DFT results

| Crystal | Symmetry | System | Theory | Remark | Result |
|---|---|---|---|---|---|
| amorphous B60N40 at 2.316 g/cm³ | - | - | r2SCAN+rVV10 | a learned potential made the glass; the Young's modulus, mean coordination and mean bond length missed their lab checks | hydrostatic pressure P -0.512 GPa |
| monoclinic Mo2CoPt8 | No. 12 | - | r²SCAN | - | Vzz at the Mo nucleus 1.12 ×10²¹ V/m²; abs(CQ) for Mo 0.598 MHz; highest zero-field quadrupole resonance frequency of the Mo nuclei 0.176 MHz |
| tetragonal Ba4BiAsO | No. 107 | - | HSE06 with spin–orbit coupling | - | Seebeck coefficient α at 300 K without doping -13 μV K⁻¹ |
| monoclinic Sr5Ge2N6 | No. 15 | S at the N position, 8f site at (0.22, 0.07, 0.44), in equilibrium with the host's decomposition products | r2SCAN with HSE06 band edges | - | charge-state +1 formation energy (EF at the VB maximum) 0.42 eV |
| rhombohedral RbTl2Cu2Br7 | No. 155 | - | HSE | - | max. abs. magnetic moment per Cu atom (within atomic spheres) 0.64 Bohr magnetons |
| Tm on GaN(10-10) | - | - | r²SCAN | - | interfacial energy σ -2.45 J/m^2 |
| monoclinic Rb2HgCdBr6 | No. 12 | - | r2SCAN+rVV10 | - | Vzz at the Hg nucleus -21.6 ×10²¹ V/m²; ηQ(Hg) 0.47 |
| monoclinic C12H7CeN2O7 | No. 9 | - | r2SCAN+rVV10 | - | O 2p electron count per atom (filled states) 4.6; oxygen 2p band centre (filled states only, valence band top at zero) -5.96 eV; N 2p electron count per atom (filled states) 3.3; nitrogen 2p band centre (filled states only, valence band top at zero) -6.08 eV; H 1s electron count per atom (filled states) 0.5; hydrogen 1s band centre (filled states only, valence band top at zero) -8.35 eV |
| tetragonal Bi2CuO4 | No. 108 | - | r²SCAN | - | √⟨u²⟩ per Cartesian component for Bi at 298 K 0.088 Å; √⟨u²⟩ per Cartesian component for Cu at 298 K 0.084 Å; √⟨u²⟩ per Cartesian component for O at 298 K 0.103 Å |
| Ce2RuRh3P4 | P-4m2 | - | r²SCAN | - | mean Bader basin volume V_Bader of Ce 18.6 Å3; mean Bader basin volume V_Bader of Ru 16.8 Å3; mean Bader basin volume V_Bader of Rh 16.4 Å3; mean Bader basin volume V_Bader of P 15.2 Å3 |
| Nd3Te4 | I-43d | - | r2SCAN+rVV10 | - | K/G 2.61 |
| rhombohedral VNiIr2 | No. 166 | - | r²SCAN | - | abs(CQ) for Ir 90.8 MHz; highest zero-field quadrupole resonance frequency of the Ir nuclei 46.4 MHz |